We ran PBEsol on HSE06 geometries on Ge on Si's site next to interstitial Cr in diamond cubic Si in Fd-3m (charge +1, spin 5/2, about C2v symmetry, nucleus: Si with 4 Si at 2.33 to 2.42 Å and 1 Cr at 2.47 Å, 2.47 Å from the atom with the most spin, mean of 2 alike) and found that its net spin on the atom (in its Voronoi cell) is 0.130 electrons.